{"formula": "Ba₂PtAl₂", "sg": "R-3m", "xc": "MACE-MPA-0 (machine-learned potential)", "formation energy per atom [eV/atom]": -0.58}
{"formula": "Al₂In₂PAsSb₂", "sg": "Fmm2", "xc": "r²SCAN", "formation energy per atom [eV/atom]": -0.34}
{"formula": "AgBO₂", "sg": "C2/c", "xc": "r²SCAN+rVV10", "formation energy per atom [eV/atom]": -1.62}
{"formula": "TaGe2", "sg": "P6222", "xc": "PET-OMat-S (machine-learned potential)", "formation energy per atom [eV/atom]": -0.23}
{"formula": "In₃Al₃PSb₅", "sg": "P3m1", "xc": "WC", "remark": "doubtful: it includes the strain energy of another functional's geometry", "formation energy per atom [eV/atom]": -0.11}
{"formula": "YScSi", "sg": "I4/mmm", "xc": "r²SCAN", "formation energy per atom [eV/atom]": -0.75}
{"formula": "NaMgAsO₄", "sg": "I-4", "xc": "GGA-PBEsol", "formation energy per atom [eV/atom]": -1.96}
{"formula": "RhCuAs", "sg": "F-43m", "xc": "vdW-DF2", "remark": "doubtful: it includes the strain energy of another functional's geometry", "formation energy per atom [eV/atom]": 0.27}
{"formula": "layered perovskite K₂ZnF₄", "xc": "DFT-LDA", "remark": "doubtful: it includes the strain energy of another functional's geometry", "formation energy per atom [eV/atom]": -2.80}
{"formula": "BaPtSi3", "sg": "I4mm", "xc": "mBEEF", "formation energy per atom [eV/atom]": -0.58}
{"formula": "KNaMg₂Ge₄O₁₀F₂", "sg": "C2/m", "xc": "r²SCAN+rVV10", "formation energy per atom [eV/atom]": -2.39}
{"formula": "Ti₄N₃", "sg": "Cmmm", "xc": "r²SCAN+D3(BJ)", "formation energy per atom [eV/atom]": -1.83}
{"formula": "HfZrZnN", "sg": "C2/m", "xc": "HSE", "formation energy per atom [eV/atom]": -1.03}
{"formula": "TiNbGe₄", "sg": "F222", "xc": "r²SCAN", "formation energy per atom [eV/atom]": -0.36}
{"formula": "NbRh₂", "sg": "Cmmm", "xc": "GGA-PBEsol", "formation energy per atom [eV/atom]": -0.52}
{"formula": "BeZn₃Se₃Te", "sg": "R3m", "xc": "AM05", "remark": "doubtful: it includes the strain energy of another functional's geometry", "formation energy per atom [eV/atom]": -0.54}
{"formula": "Ti3HfC3N", "sg": "Amm2", "xc": "r²SCAN", "formation energy per atom [eV/atom]": -1.28}
{"formula": "CsKIn₂O₂", "sg": "Cm", "xc": "GGA-PBEsol", "formation energy per atom [eV/atom]": -1.10}
{"formula": "Ag₂GaBO₄", "sg": "I-4", "xc": "RPA@r²SCAN", "formation energy per atom [eV/atom]": -1.50}
{"formula": "ScAlB₄", "sg": "P6/mmm", "case": "(1,1) superlattice", "xc": "r²SCAN", "formation energy per atom [eV/atom]": -0.49}
{"formula": "Zr4Ni4AlGaSb2", "sg": "I-4", "xc": "PET-OMat-S (machine-learned potential)", "formation energy per atom [eV/atom]": -0.69}
{"formula": "IrCu₂Al", "sg": "P2/m", "xc": "DFT-LDA", "formation energy per atom [eV/atom]": -0.33}
{"formula": "TaNbRu3", "sg": "Cmcm", "xc": "SCAN+rVV10", "formation energy per atom [eV/atom]": -0.27}
{"formula": "Sc₂Se₃", "sg": "P2₁/m", "xc": "PET-MAD-S 1.6+D3(BJ) (machine-learned potential)", "formation energy per atom [eV/atom]": -1.96}
{"formula": "CdIn2GeSbAs3", "sg": "Cm", "xc": "r²SCAN", "formation energy per atom [eV/atom]": -0.22}
{"formula": "Pb₇SnSe₈", "sg": "P4/mmm", "xc": "PET-OMat-S (machine-learned potential)", "formation energy per atom [eV/atom]": -0.55}
{"formula": "AgV₄GaC₂", "sg": "P-6m2", "xc": "PET-OMAD-S (machine-learned potential)", "formation energy per atom [eV/atom]": -0.45}
{"formula": "CsYZnSe₃", "sg": "Cmcm", "xc": "optB88-vdW", "remark": "doubtful: it includes the strain energy of another functional's geometry", "formation energy per atom [eV/atom]": -1.60}
{"formula": "Hf₂N₂S", "sg": "I4/mmm", "xc": "PET-OMAD-S (machine-learned potential)", "formation energy per atom [eV/atom]": -1.67}
{"formula": "SrInGaSnO₆", "sg": "R3", "xc": "GGA-PBEsol", "formation energy per atom [eV/atom]": -1.99}
{"formula": "LiTiPtGa", "sg": "F-43m", "xc": "MS-B86bl", "formation energy per atom [eV/atom]": -0.85}
{"formula": "Nb₅Mo₃", "sg": "P4/mmm", "xc": "HSE", "formation energy per atom [eV/atom]": -0.12}